Simulation summary

| Crystal | Symmetry | Case | Method | Remark | Result |
|---|---|---|---|---|---|
| gas-phase dissociative ionization e⁻ + SiH2Me2 → SiHMe2 + H⁺ + 2 e⁻ | - | - | CCSD(T)//ωB97X-D3(BJ) | not checked against measurements | Eth (thermochemical, 0 K) 17.58 eV |
| bixbyite In2O3 | Ia-3 | vacancy of In, on the In site with 6 O neighbours at a mean 2.19 Å, net spin 1 μB at charge 0 and 0 μB at charge -1 | DFT-r2SCAN | one charge is never the lowest (negative U); a lower electronic state was found; such energies were too low in their lab check | E_abs for electron photoemission to the conduction band from q = -1 (vertical) 1.30 eV |